[DFT-HSE06] baddeleyite (ZrO2), point defect Te_{O}, charge -1, spin 1/2, on the O site with 3 Zr at a mean 2.09 Å, about C1 symmetry, nucleus: Zr with 7 O at 2.06 to 2.26 Å, 3.22 Å from the atom with the most spin (remark: hardly checked against measurements for such a metal; the orbital term is left out, and may be large; the isotropic part lacks core polarization): ⁹¹Zr dipolar hyperfine term T (A∥ = a_iso + 2T) = -0.96 MHz
[DFT-HSE06] HfZrO4 (Pc), Ta on Hf's site next to Y on Zr's site, polar orthorhombic phase, Hf and Zr in alternate (001) planes, charge +1, spin 1/2, about C1 symmetry, nucleus: Zr with 7 O at 1.98 to 2.32 Å, 3.1 Å from the atom with the most spin (remark: a lower, rearranged state exists; the isotropic part lacks core polarization): ⁹¹Zr dipolar hyperfine term T (A∥ = a_iso + 2T) = -0.28 MHz
[PBEsol on HSE06 geometries] ZrSiO4 (I41/amd), F on O's site next to N on O's site, charge +1, spin 1/2, about Cs symmetry, nucleus: Zr with 6 O at 2.07 to 2.25 Å, 1 N at 2.22 Å and 1 F at 2.61 Å, 2.22 Å from the atom with the most spin (remark: the isotropic part lacks core polarization): ⁹¹Zr dipolar hyperfine term T (A∥ = a_iso + 2T) = 0.85 MHz
[r2SCAN on HSE06 geometries] monoclinic HfO2 (P21/c, monoclinic), Si_{Hf}-Zr_{Hf} associate, charge -1, spin 1/2, about C1 symmetry, nucleus: Zr with 7 O at 2.09 to 2.22 Å, part of the defect, 3.33 Å from the atom with the most spin (remark: the isotropic part lacks core polarization; in a test radical the isotropic part was over 25% off the all-electron value): ⁹¹Zr dipolar hyperfine term T (A∥ = a_iso + 2T) = 0.27 MHz